Simulation summary

DFT (r2SCAN) predicts that Pd3As2Se (P63/mmc) has a shear modulus of 26 GPa and an elastic modulus of 73 GPa.